Computed values

formula  symmetry  functional  ratio of absorption cross-section to particle volume for a small sphere suspended in water at wavelengths of 400 to 700 nm [μm²/μm³]  ratio of absorption cross-section to particle volume for a small sphere suspended in water at wavelengths of 700 to 1350 nm [μm²/μm³]
B2 YIr  -  r²SCAN  25  3.8
monoclinic Zr2IrAs  P21/m  r²SCAN  11  5.6
tetragonal Y2RuZn  P4/mmm  r²SCAN  17  7.3
ZrTa2Sn  Cmcm  r²SCAN  14  5.3
orthorhombic VCr3Mn4  Pmmm  r²SCAN  12  7.4
ScAuZn2  F-43m  r²SCAN  18  4.3
monoclinic Sr3Pt4Si2  C2/m  r²SCAN  20  6.1
orthorhombic YZr3Ir2  Pmc21  r²SCAN  13  5.9
tetragonal ScPtAl5  P4/mmm  r²SCAN  14  5.6
cubic HfRhIrZn  F-43m  r²SCAN  17  4.2
orthorhombic Ca2Pt2As  Immm  r²SCAN  18  3.4
monoclinic TiTaSe4  C2/m  r2SCAN+rVV10  18  7.0
tetragonal LaIrAuGa2  P4/nmm  r²SCAN  22  5.2
Hf2TiNi9  P4/mmm  r²SCAN  7.6  1.6
rhombohedral ordered Sr0.25Ca0.75Pd2  R3m  r²SCAN  22  4.5
ZrNiZn2  F-43m  r²SCAN  13  4.3
orthorhombic ScHf2Zr  Imm2  r²SCAN  12  5.2
monoclinic Ca3RuC4  C2/m  r²SCAN  18  5.4
tetragonal LaPd8  I4/mmm  r²SCAN  19  4.8
monoclinic La2YHfP4  P2/m  r²SCAN  11  7.8
rhombohedral PtAgB  R-3m  r²SCAN  15  4.8
orthorhombic ZrCu  Pnma  r²SCAN  17  5.2
Ca2NiPd3Sb4  P-4m2  r²SCAN  27  6.8
Ti3Ni2In3  P-62m  r²SCAN  14  4.1
YbB2  P6/mmm  r²SCAN  30  8.4
monoclinic Sr2Au8Bi  C2/m  r²SCAN  23  4.7
La6Ge2BiSe3  C2/m  r2SCAN+rVV10  13  6.2
orthorhombic Zr2Cu2Al  Cmmm  r²SCAN  18  5.3
orthorhombic Y2CuGe3  Fmmm  r²SCAN  14  3.9
orthorhombic Sr2PtCu2  Immm  r²SCAN  22  9.1
hexagonal CaPd6Ga4  P-6m2  r²SCAN  19  5.0
B19 MoIr  Pmma  r²SCAN  6.2  4.7